Calculated properties

a mean-field microkinetic model on optB88-vdW//rev-vdW-DF2 (worse than guessing on published processes) gives thermal ALD of Ru on Ru(10-11) from Ru(acac)3, then O3, then H2 (doses: 10 Pa for 2 s then 100 Pa for 10 s then 100 Pa for 10 s, with 5 s purges, acac: acetylacetonate) (remark: this model missed its lab check; the precursor already loosens a ligand as it lands; the model has no sink for the precursor's carbon, so any that stays limits growth; no sign that the precursor is stable; saturation is unsure, as dense layers rebuild the surface) a top of the ALD temperature window over a 50 to 400 °C sweep of 400 °C. HSE06 predicts that Mo_Al in α-Al2O3 (net magnetization 1 μB (q = +2), 2 μB (q = +1)) (remark: such values missed their lab check) has a Franck–Condon energy EFC in final charge state +2, from the ground-state geometry of initial charge state +1 of 1.16 eV, a dimensionless Huang–Rhys coupling constant S for the defect relaxing in charge state +2 from its charge +1 geometry of 14, a ħΩ (charge +2, +2/+1 configuration coordinate) of 72 meV, a Franck–Condon energy EFC in final charge state +1, from the ground-state geometry of initial charge state +2 of 1.21 eV, a dimensionless Huang–Rhys coupling constant S for the defect relaxing in charge state +1 from its charge +2 geometry of 15 and a ħΩ (charge +1, +2/+1 configuration coordinate) of 70 meV. LDA predicts that monoclinic (P21/c) HfO2 with S on 6.25% of the anion sites (stress-free, Hf32O60S4 cell) has a mean static dielectric constant at fixed strain of 19.5, a lowest principal static dielectric constant at constant strain of 16.4, an intermediate principal static dielectric constant (strain-clamped) of 20.0 and a largest principal static dielectric constant at fixed strain of 22.1. optB86b-vdW on r²SCAN geometries predicts that vacancy-assisted iridium migration in TaC (No. 225) (Ta-site species + V_Ta pair, chemical-potential range cut off by elemental precipitation or spontaneous vacancies, stability against other compounds not imposed) (remark: the same calculation in r2SCAN missed its lab check; diffusion in real samples may be far faster) has a Q with thermal equilibrium vacancies (Ta-rich limit) of 7.45 eV and a Q with thermal equilibrium vacancies (C-rich limit) of 6.85 eV. HSE06 on r²SCAN geometries gives Ta_Sn-doped Zn2SnO4 (P4122) at 12.5% site fraction, 1.5×10²¹ Ta/cm³ (non-SOC calculation, ordered array of neutral impurities, host at its undoped r2SCAN lattice constants) (remark: not checked against measurements) a M_rms·V_cell for dopant scattering of electrons (q = 0.81 Å⁻¹, states 1.69 eV from Ec) of 52 eV Å³. r²SCAN+rVV10 gives a lone Nb adatom on stepped Ir(111) at the B step (triangular microfacet) (remark: this method missed its lab check on metal adatoms; the program warned about an electronic state) an E_ads(step foot) relative to the gas-phase atom (negative = exothermic) of -8.140 eV. r²SCAN on r²SCAN+rVV10 geometries predicts that a Hf atom (bonded to 4 N) of intact adsorbed Hf(NEtMe)4 on clean (010) face of orthorhombic NiSi (Pnma, shortest axis b) (θ = 0.44 nm⁻²) (remark: the thin slab distorts; the surface is metastable, as it has a lower form) has a ground-state partial charge on Hf from Bader analysis of 2.24 e, a Bader atomic charge q(Hf) in the core-hole final state, hole charge counted of 1.96 e and an increase in the adsorbate's Bader electron population with the core hole (an overestimate of the charge transfer) of 1.02. r²SCAN ΔSCF gives a Zn atom (with a share of the trapped electrons; neighbours O at 1.95, 1.95 and 2.03 Å; nearest metal Zn at 2.69 Å; 2.57 Å from the defect) at interstitial H (charge -1; as a hydroxyl; nearest metals Zn at 2.4 Å, Zn at 2.6 Å, Zn at 2.7 Å, Zn at 2.9 Å and Zn at 3.0 Å) in amorphous In-Zn-O with In:Zn = 1:5 (remark: not checked against measurements; a learned potential made the glass; it may ionize in a larger cell; metals trap two of the electrons, and in HSE06 such forms are almost never as stable as charge +1; without the cell's charged background, about 0.2 eV higher per unit of positive charge) an EB(Zn 2p) − ⟨EB(Zn 2p, defect-free film)⟩ of -0.31 eV. r2SCAN gives an O atom (bonded to 2 In and 1 Ga; to 3 In and 1 Ga without the defect; 3.18 Å from the defect) at interstitial H (charge -1; as a hydroxyl; nearest metals In at 2.6 Å, In at 2.7 Å, In at 2.7 Å, In at 2.8 Å and In at 2.9 Å) in amorphous In-Ga-Zn oxide (In:Ga:Zn = 2:3:1) (remark: not checked against measurements; a learned potential made the glass; it may ionize in a larger cell; metals trap two of the electrons, and in HSE06 such forms are almost never as stable as charge +1; includes a lasting rearrangement of the glass; without the cell's charged background, about 0.2 eV higher per unit of positive charge; with the core hole its sign may differ) an initial-state oxygen 1s core-electron binding energy minus its mean value in the film without defects of -0.48 eV and an O 1s binding energy shift in the initial-state approximation, relative to the same atom without the defect of -0.60 eV. harmonic transition-state theory on optB88-vdW//rev-vdW-DF2 gives the formation of 2 NH2* from N2H4* on Mo(321) with acac preadsorbed at an areal density of 1.8 nm⁻² (1.67 nm² cell, acac: acetylacetonate) (remark: the same calculation in rev-vdW-DF2 missed its lab check on clean surfaces' barriers; the layer has a lower arrangement that the search missed) a log10(kf/s⁻¹) at 200 °C of 13.0, a log10(kf/s⁻¹) at 300 °C of 13.1, a log10(kf/s⁻¹) at 400 °C of 13.1 and a log10 of the reverse rate constant in s⁻¹ at 300 °C, per site at unit coverages of -18.9. r2SCAN gives wurtzite CdS (P63mc) with In on 6.25% of the Cd sites (1.2×10²¹ cm⁻³) (periodic array of neutral dopants, at the undoped r2SCAN+rVV10 lattice, no spin-orbit coupling) (remark: not checked against measurements; the Fermi level is uncertain) a Fermi level relative to the conduction band minimum of 1.251 eV. ωB97X-D3(BJ) predicts that the exchange reaction TaI5(g) + TiCl4(g) → TaClI4(g) + TiCl3I(g) has a TS entropy at 298 K and 1 bar relative to separated reactants (singlet pathway, step 1 of 2) of -164.9 J/(mol K) and a zero-point energy contribution to the transition-state enthalpy relative to the separated reactants (singlet pathway, step 1 of 2) of 1.1 kJ mol⁻¹.